Computed values

[PET-OMat-S (machine-learned potential)] MgSnAs2 (space group R3m), (11-20) surface, 4.3 Å film: surface energy per unit area = 0.40 J/m2
[PW91] zincblende Si0.5Ge0.5, (1 1 0)-oriented surface, 9.9 Å film, hydrogen-capped (remark: doubtful: it includes the strain energy of another functional's geometry): surface energy γ relative to the bulk crystal and gas-phase H2 = 0.105 J/m2
[DFT (r2SCAN)] BaCo2As2 (space group I4/mmm), (1 0 1)-oriented surface, 11.1 Å film (remark: doubtful): vacuum work function = 3.89 eV
[SCAN] Si4Ge3C (space group P-43m), neutral Ge monovacancy (V_Ge), 32-atom cell: electronic density of states near the Fermi level (within about 0.4 eV) = 0.218 states/eV per atom
[DFT (r2SCAN)] ScInAlN3 (space group P3m1), substitutional Sn on the In site (Sn_In), 1 in 4 (remark: doubtful): calculated max. energy gap near EF = 1.888 eV
[DFT (PBE)] IrCu2 (space group P-3m1), neutral Ir vacancy, under -1.5% of biaxial strain in the (0001) plane ({111} on the underlying cubic axes), 27-atom cell: average displacement of first-nearest-neighbor atoms away from the defect site = -0.032 angstrom, largest displacement magnitude among host-lattice atoms = 0.060 angstrom
[DFT (LDA)] ZrSn3S8 (space group C2/m), 2D slab, 1 layer (remark: doubtful: it includes the strain energy of another functional's geometry): formation energy per atom = -0.73 eV/atom
[rSCAN] CoAl2 (space group P-3m1), neutral Al antisite on the Co site (Al_Co), 27-atom cell: electronic density of states near the Fermi level (within about 0.4 eV) = 0.502 states/eV per atom, spin polarization P close to the Fermi level = -26.74 %, M_tot per cell = 5.144 μB, largest atomic spin magnetic moment = 0.805 μB
[DFT (PBE)] Al5PAs4 (space group R3m), (11-20) surface, 6.0 Å film: calculated lowest direct bandgap = 0.377 eV
[DFT (PBEsol)] SnGe2C3 (space group P3m1): volume = 13.3 Å3/atom
[DFT (PBEsol)] PdNi2 (space group C2/c): magnetization M = 0.56 μB/atom
[DFT (PBE)] ordered Ga0.5Al0.5P (space group R3m): cell length a = 3.895 angstrom, cell parameter along the c axis = 19.08 angstrom, D_calc = 3.154 g/cm3, mean NN distance = 2.383 angstrom, average bond length from Ga to its 4 closest atoms = 2.388 angstrom
[DFT (PBE)] Pb3CdTe4 (space group R-3m), (11-20) surface, 4.5 Å film: valence band maximum below the vacuum level = 4.48 eV
[DFT (LDA)] TaNb2C3 (space group Immm), substitutional Bi on the Ta site (Bi_Ta), under +2% of biaxial strain in the (001) plane ({110} on the underlying cubic axes), 1 in 5: electronic density of states near the Fermi level (within about 0.4 eV) = 0.304 states/eV per atom
[LAK] Ge2Si (space group Pmn2_1), substitutional Ga on the Ge site (Ga_Ge) (next to 3 Ge and 1 Si), 1 in 16 (remark: doubtful: it includes the strain energy of another functional's geometry): substitution energy = 0.36 eV
[PET-OMat-S (machine-learned potential)] ScAlN2 (space group Cmmm), neutral N vacancy (next to 2 Al and 4 Sc), under +1.6% of biaxial strain in the (110) plane ({100} on the underlying cubic axes), 32-atom cell, from the pure elements: formation energy = 3.51 eV